Calculations on PdNiTi₂Hf₂ [Pmn2₁] with HSE06 yield a N(E) within ~0.4 eV of E_F of 0.552 states/eV per atom.
Calculations on a neutral Pd-on-Ag antisite (site 2 of 2) in PdAg3 [Pmmn] (32-atom cell) with PBEsol yield a N(E) within ~0.4 eV of E_F of 0.293 states/eV per atom.
With PBEsol, we obtain for Ta_Nb⁰ in NbTaC [P3m1] (27-atom cell) a N(E) within ~0.4 eV of E_F of 0.361 states/eV per atom.
With r²SCAN+SOC, we obtain for Mo₅V₆Ti [Cmmm] a N(E) within ~0.4 eV of E_F of 1.070 states/eV per atom.
Calculations on the Al₉TaTi₂(100) surface [C2/m] (20.5 Å film) with HSE06 (remark: doubtful: it includes the strain energy of another functional's geometry) yield a specific surface energy of 1.69 J/m².
With r²SCAN, we obtain for Ta_V⁰ in VNb₂TaN₄ [P6̄m2] (32-atom cell, from the pure elements) an energy of formation of -0.38 eV.
Calculations on Ge_As (site 4 of 4) in BiAs₂S₄ [P1] (1 in 8) with r²SCAN (remark: doubtful: the result may have an error that comes from the set-up or the analysis) yield an average distance from the dopant site to its 3 nearest neighbors of 2.473 Å.
With r²SCAN+rVV10, we obtain for the AlCuNiTi(110) surface [F4̄3m] (10.4 Å film) a computed E_g of 0.00 eV.
With PBEsol, we obtain for La₄Po₃Te [Pm3̄m] a N(E) within ~0.4 eV of E_F of 0.720 states/eV per atom, a frequency of the highest optical mode at Γ in the computed cell of 139.3 cm⁻¹ and an E_mix (ref. LaPo and LaTe, both Fm3̄m) of 5.930 meV per atom.
Calculations on Xeᵢ⁰ in ZnMnBaF₆ [P312] (27-atom cell) with PBEsol+DMFT yield a largest screened d-shell local moment in the paramagnetic phase of 4.912 μ_B and a largest instantaneous d-shell magnetic moment of 4.921 μ_B.
Calculations on GaAl₃InSb₅ [Cm] with r²SCAN+D4 yield an electron band mass of 0.16 m₀.
Calculations on V_In⁰ (next to 3 Ag, 3 Au, 3 In and 2 Ni) in In₂AgAuNi [P3m1] (30-atom cell) with HSE12 yield a N(E) within ~0.4 eV of E_F of 0.340 states/eV per atom.
With r²SCAN, we obtain for a neutral Ca-on-Sb antisite (site 3 of 3) in Ca2TiPd3Sb4 [P-4m2] (30-atom cell, from the pure elements) an energy of formation of 3.54 eV.
With r²SCAN, we obtain for Pb_In (6-fold site) in In₃Pt₂ [P3̄m1] (1 in 18) a lattice parameter a of 4.582 Å, a cell length c of 5.592 Å, an average distance from the dopant site to its 6 nearest neighbors of 2.865 Å and a relative change in volume per atom of 1.087 %.
With PBEsol, we obtain for Ag5AuSn4Sb4 [P-1] a computed E_g of 0.00 eV.
Calculations on a thin (110)-oriented layer of In₃PtY₄ (about 10 Å thick (on the ordered crystal's own axes)) with vdW-DF2 yield a computed E_g of 0.00 eV.
With r²SCAN, we obtain for Cd_Au in Au₄KFrP₂ [I4̄m2] (1 in 16) a ΔE_sub of 1.22 eV.
Calculations on InAu₂Ni₂ [C2/c] with r²SCAN yield a lattice parameter a of 7.144 Å, a b lattice parameter of 12.64 Å and a cell length c of 4.397 Å.
Calculations on Ni₄CaSi₂ [P4₂/mnm] with PBEsol yield a N(E) within ~0.4 eV of E_F of 0.567 states/eV per atom, a shear modulus (VRH average) of 71.41 GPa, an E_VRH of 185.6 GPa, a C11 of 202.0 GPa, a C12 of 114.6 GPa and a C13 of 131.4 GPa.
With r²SCAN, we obtain for Cd_In (next to 2 Ga and 10 In) in GaIn₆ [C2/m] (1 in 24) (remark: doubtful: it includes the strain energy of another functional's geometry) a ΔE_sub of 0.16 eV.
With r²SCAN, we obtain for V_Ca⁰ (site 2 of 2) in Ca₃BaSe₄ [P4/mmm] (32-atom cell, from the pure elements) an energy of formation of 6.93 eV.
With r²SCAN+SOC, we obtain for W₆NbTa [Imm2] a N(E) within ~0.2 eV of E_F of 0.340 states/eV per atom.
Calculations on V_Sb⁰ in Ga₃PAsSb [Pmn2₁] (24-atom cell) with vdW-DF2 yield a computed highest occupied to lowest unoccupied eigenvalue gap of 0.000 eV.
Calculations on Si substituting for Ge (5-fold site) in Ca2Zn4AlGe3 [P-4m2] (1 in 12) with PBEsol yield a N(E) within ~0.4 eV of E_F of 0.199 states/eV per atom.